When the aqueous equilibrium [GeF3(OH)(H2O)2] ⇌ [GeF3(OH)2]⁻ + H2O + H⁺ is calculated with ωB97M-V/C-PCM//B3LYP-D4 with no outer waters and a literature proton hydration energy (remark: the same calculation in ωB97M-V/SMD missed its lab check), the pKa value at 25 °C is -7.1. We ran HSE06 ΔSCF on r²SCAN+rVV10 geometries on an O atom (bonded to C and Al; accepting an H bond from O) of intact adsorbed AlMe2(OiPr) on α-quartz SiO2(0001) with 9.7 geminal silanols per nm² (coverage 0.70 per nm²) (remark: not checked against measurements) and found that its shift in oxygen 1s binding energy from that of oxygen bonded to carbon and aluminum in dimethylaluminium isopropoxide vapour is -0.24 eV. We ran ωB97M-V//ωB97X-D3(BJ) on the gas-phase dissociation Mo(NtBu)2(NH2)⁻ → Mo(NtBu)2⁻ + NH2 (remark: not checked against measurements) and found that its energy change on dissociation at 0 K is 3.90 eV. We ran ωB97M-V//ωB97X-D3(BJ) on the AlH(PH<sub>3</sub>)⁻ + H dissociation channel of electron attachment to an isolated AlH<sub>2</sub>(PH<sub>3</sub>) molecule (remark: not checked against measurements) and found that its 0 K thermochemical limit for the reaction is 2.08 eV.